Calculated properties

* ThZrSe₂S₂ (space group No. 10): r2SCAN+rVV10 formation energy -1.82 eV/atom
* Mn₁₃Ir₇ (space group No. 83): DFT-r2SCAN formation energy -0.42 eV/atom
* VPdCuP₂ (space group No. 11): r2SCAN+rVV10 formation energy -0.40 eV/atom
* XeBr2 (space group P21/c): r2SCAN+rVV10 formation energy -0.06 eV/atom
* YAl4N5 (space group Pmn21): DFT-r2SCAN formation energy -1.59 eV/atom
* Ba₂WPN₅ (space group No. 2): DFT-r2SCAN formation energy -1.06 eV/atom
* Ti₅Mn₄ (space group No. 139), spin-restricted: DFT-r2SCAN formation energy -0.04 eV/atom
* CoPd₂ZrO₆ (space group No. 2): r2SCAN+U formation energy -1.64 eV/atom
* Cu3ZnO4 (space group P-43n): DFT-r2SCAN formation energy -0.93 eV/atom
* CoGa₂ (space group No. 225): DFT (LDA) formation energy -0.23 eV/atom
* CoAlCr₂N₄ (space group No. 166): DFT-r2SCAN formation energy -0.70 eV/atom
* ordered TiGe₀.₅Si₀.₅ (space group No. 11): DFT-r2SCAN formation energy -0.71 eV/atom
* BaCaTiF₇ (space group No. 14): r2SCAN+U formation energy -4.01 eV/atom
* Na₂CuSb (space group No. 63): HSEsol formation energy -0.37 eV/atom
* ordered In₂.₅Al₀.₅O₂ (space group No. 166): DFT-r2SCAN formation energy -1.56 eV/atom
* NaPdZn (space group No. 129): DFT-r2SCAN formation energy -0.37 eV/atom